DFT results

cristobalite-like germanium diselenide (space group I-42d, No. 122), substitutional antimony impurity at the germanium site / r2SCAN+rVV10 / net atomic charge of Sb from Bader analysis, defect charge state +1: 1.14 e / net atomic charge of Sb from Bader analysis, defect charge state 0: 1.01 e / net atomic charge of Sb from Bader analysis, defect charge state -1: 0.95 e
a-SiO2 (4.1 OH/nm²), reaction O-H* + HfCl4 → O-HfCl3* + HCl at a full inhibitor layer of 1,2,4-triazole (bound by triazole + OH* → C2H2N3* + H2O; 3.4 per nm²), less one molecule per cell,, in-plane cell area 1.45 nm² / HSE06-D3(BJ)//r2SCAN+rVV10 (remark: not checked against measurements; one patch of a glass that a learned potential made; the slab has a lower form) / transition-state energy relative to the separated reactants: -1.00 eV / activation energy from the adsorbed state: 0.71 eV / TS energy on the inhibited surface relative to that on the uninhibited surface, each at its best site: -0.26 eV / adsorbed-product state energy with respect to the isolated reactants: -1.59 eV / overall reaction energy, separated reactants to separated products: -1.12 eV